Computed values

Compound; System; Theory; Remark; IR intensity per cell with the field normal to the surface [km/mol]
otherwise H-covered Si(110); band of the Si-H stretch of SiH bonded to three Si (2 modes per cell) at the reacting site before the step Cl* + H* → HCl(g) (at two bonded surface atoms (Ge-Cl and Ge-H)), 1.3 nm² cell; r²SCAN+rVV10; "not checked against measurements; this method's intensities are noisy on Si and Ge, and weak ones by twofold or more"; 13
α-cristobalite SiO2(101) with a single-silanol density of 4.9 nm⁻²; "band of the Si-O stretch of OH bonded to Si (mixed with the motion of the slab's own bonds; the lower in wavenumber of 2 such; one mode per cell) at the reacting site after the step O-H* + SiMe2(NMe2)2 → O-SiMe(NMe2)2* + CH4, slab model with a cell area of 1.6 nm²"; PBEsol; "not checked against measurements; the product may have lower forms"; 26